{"compound": "ZnBeS2", "space_group": "No. 160", "system": "300 K", "method": "r2SCAN", "a-axis lattice thermal conductivity [W/(m K)]": 28, "lattice thermal conductivity along [010] [W/(m K)]": 28, "κ_lat (c axis) [W/(m K)]": 22}
{"compound": "YBS3", "space_group": "No. 14", "system": "mobile holes (h⁺)", "method": "HSE06 + SOC", "Seebeck coefficient α for a doping density of 1e+18/cm³ at 900 K [μV/K]": 746, "Seebeck coefficient α for a doping density of 1e+19/cm³ at 900 K [μV/K]": 548, "Seebeck coefficient α for a doping density of 1e+20/cm³ at 900 K [μV/K]": 351, "Seebeck coefficient α for a doping density of 1e+21/cm³ at 900 K [μV/K]": 162}
{"compound": "YPd", "space_group": "No. 63", "system": "Y 3d5/2 XPS peak", "method": "HSE06", "binding energy EB (EF = 0) [eV]": 155.29}
{"compound": "La6WO12", "space_group": "R-3", "system": "holes", "method": "HSE06 + SOC", "remark": "The holes are so heavy that they may hop rather than move in bands, which the calculation assumes", "Seebeck coefficient α for a doping density of 1e+18/cm³ at 300 K [μV/K]": 784, "Seebeck coefficient α for a doping density of 1e+19/cm³ at 300 K [μV/K]": 585, "Seebeck coefficient α for a doping density of 1e+20/cm³ at 300 K [μV/K]": 387, "Seebeck coefficient α for a doping density of 1e+21/cm³ at 300 K [μV/K]": 191}
{"compound": "Ba2Zn2O2TeSe", "space_group": "P3m1", "system": "electrons", "method": "r²SCAN + SOC", "Seebeck coefficient α for a doping density of 1e+18/cm³ at 300 K [μV/K]": -354, "Seebeck coefficient α for a doping density of 1e+19/cm³ at 300 K [μV/K]": -173, "Seebeck coefficient α for a doping density of 1e+20/cm³ at 300 K [μV/K]": -44}
{"compound": "Ca6Bi2AsP", "space_group": "No. 14", "method": "r²SCAN+rVV10", "mass-specific isochoric heat capacity at 298 K [J/g·K]": 0.310}
{"compound": "Sr2ZnAsP", "space_group": "Cmc21", "system": "electrons", "method": "r²SCAN + SOC", "(PF/τ)_max (300 K, abs(S) ≥ 100 μV/K) [×10¹⁰ W/(m K² s)]": 5.0, "(PF/τ)_max (600 K, abs(S) ≥ 100 μV/K) [×10¹⁰ W/(m K² s)]": 14}
{"compound": "double perovskite Ca2FeOsO6", "method": "r²SCAN+U", "u_rms(Ca) along a at 298 K [Å]": 0.081, "Ca rms displacement from equilibrium along b, ⟨u_b²⟩^(1/2), at 298 K [Å]": 0.078, "298 K rms displacement ⟨u_c²⟩^(1/2) of calcium atoms [Å]": 0.082, "u_rms(Fe) along a at 298 K [Å]": 0.067, "Fe rms displacement from equilibrium along b, ⟨u_b²⟩^(1/2), at 298 K [Å]": 0.066, "298 K rms displacement ⟨u_c²⟩^(1/2) of iron atoms [Å]": 0.064}